{"compound": "Cl/Ge(110)", "system": "reaction GeCl2(g) + Cl* → GeCl3* (insertion in a surface bond) at a surface Ge atom, surface cell area 1.36 nm²", "method": "ωB97M-V//r²SCAN+rVV10", "remark": "not checked against measurements; includes the strain of a crowded layer", "ΔE_ads before reaction (negative if bound) [eV]": -0.46, "energy of the product relative to the separated reactants [eV]": 0.65}
{"compound": "α-cristobalite SiO2(101) with 4.9 single silanols per nm²", "system": "reaction O-H* + SiMe(NMe2)3 → O-SiMe(NMe2)2* + HNMe2 (first ligand exchange), 1.63 nm² cell", "method": "r²SCAN+rVV10", "remark": "not checked against measurements", "pre-reaction adsorption energy (negative = energetically favorable) [eV]": -1.07, "E(separated products) − E(separated reactants) [eV]": -1.10, "final-state energy with the by-product desorbed, referenced to the isolated reactants (best site found) [eV]": -1.38, "reaction energy from isolated reactants to adsorbed products (before desorption) [eV]": -1.45, "desorption energy E_des of the gaseous product [eV]": 0.35}
{"compound": "otherwise H-covered Si(110)", "system": "reaction NH3(g) → NH2* + H* (dissociative adsorption) at two top atoms that face each other across a trough (bare Si and bare Si), 1.25 nm² cell", "method": "ωB97M-V//r²SCAN+rVV10", "remark": "not checked against measurements", "ΔE_ads before reaction (negative if bound) [eV]": -1.87, "energy of the product relative to the separated reactants [eV]": -2.87}
{"compound": "OH/NH-terminated β-Si3N4(0001) (6.0 OH/nm², 6.0 NH/nm²)", "system": "etch step (*N)SiF3 + HF(g) → *NH + SiF4(g) (HF breaking the last Si-N back bond, with a neighbouring group of the surface as the proton's relay; once the site has reacted with 2 HF), 1.50 nm² supercell", "method": "HSE06-D3(BJ)//r²SCAN+rVV10 with a ωB97M-V cluster correction", "remark": "not checked against measurements; the surface is metastable, as it has a lower form", "energy of adsorption before reaction (negative = favourable) [eV]": -0.55, "E(separated products) − E(separated reactants) [eV]": -0.47, "reaction energy from separated reactants to adsorbed products [eV]": -0.87}
{"compound": "fluorinated α-phase Al2O3(0001) with 15.3 F per square nanometre", "system": "ligand transfer F* + Zn(C2H5)2 → C2H5* + ZnF(C2H5), which hands C2H5 to a top Al atom (originally bonded to 3 O and 3 F), surface unit cell of 1.37 nm²", "method": "ωB97M-V//r²SCAN+rVV10", "remark": "not checked against measurements", "adsorption energy of the reactant in the initial state, negative when bound [eV]": -0.43, "E_rxn, isolated reactants to isolated products [eV]": 1.90, "reaction energy from the separated reactants to the adsorbed products, before desorption [eV]": 0.89, "desorption energy (E_des) of the gas-phase product [eV]": 1.01}
{"compound": "hydroxylated monoclinic ZrO2(-111), with 4.5 bridging OH per nm²", "system": "reaction O-H* + Zr(OMe)4 → O-Zr(OMe)3* + MeOH (first ligand exchange), 1.33 nm² cell", "method": "rev-vdW-DF2//r²SCAN+rVV10", "remark": "not checked against measurements; includes a rearrangement of the surface", "pre-reaction adsorption energy (negative = energetically favorable) [eV]": -3.58}